Computed values

Calculations on the band of the C-C stretch of CH bonded to two C and Hf (the lower in wavenumber of 2 such; one mode per cell) at the reacting site before the step O-Hf(C5H5)(NMe2)(OH)* + H2O → O-Hf(C5H5)(OH)2* + HNMe2 (earlier: HfCp(NMe2)3 binds at O-H and loses NMe2 as HNMe2, then H2O replaces the grafted group's NMe2 with OH, releasing HNMe2) on α-cristobalite SiO2(101) with 4.9 single silanols per nm² (1.6 nm² cell) with rev-vdW-DF2 (remark: such values missed their lab check in r2SCAN+rVV10) yield a harmonic wavenumber of 1122 cm^-1.

Calculations on a V atom (in C6H14O3V; bonded to 3 O, and to 2 O of the surface) of the adsorbed product of the step O-H* + VO(OiPr)3 → O-VO(OiPr)2* + iPrOH on (1̄11)-oriented monoclinic HfO₂ after surface hydroxylation (2.3 × 10¹⁴ terminal and 2.3 × 10¹⁴ bridging OH groups/cm²) (surface concentration Γ = 0.76 nm⁻²) with r2SCAN ΔSCF on r2SCAN+rVV10 geometries (remark: not checked against measurements; the product may have lower forms; less sure for a transition metal in a compound) yield an initial-state part of the V 2p3/2 shift (relative to V bonded to 4 O in gaseous VO(OiPr)3) of 0.87 eV.